Simulation summary

Co4ZrMg (F-43m), Va_Co^× defect, 24-atom cell / r²SCAN (remark: doubtful) / net spin moment of the cell 19.89 μB
PdTiGe (F-43m) / HSE / calculated widest gap near the Fermi level 0.974 eV / calculated gap between filled and empty levels 0.974 eV
Sc2SiGeO7 (Imma) / r²SCAN (remark: doubtful: two programs disagree under PBEsol) / median energy of the optical transitions 9.114 eV
MoZr3C2N2 (010) (Cm), 6.4 Å film / r²SCAN+SOC / density of states within about 0.2 eV of the Fermi level 0.391 states/eV per atom
TaHfScO6 (P4_2nm), Va_Sc^× defect, 36-atom cell / r²SCAN / calculated widest gap near the Fermi level 3.162 eV / calculated gap between filled and empty levels 0.000 eV
InGeO3 (P-31m) / GGA-PBEsol (remark: without LO-TO splitting) / highest zone-center phonon 740 cm⁻¹
Ag3Pt2 (110) (P4_2/m), 8.9 Å film / HSE (remark: doubtful: it includes the strain energy of another functional's geometry) / surface energy 1.49 J/m²
SnPtRhSc (100) (I-4m2), 4.2 Å film / mBEEF / density of states within about 0.2 eV of the Fermi level 0.448 states/eV per atom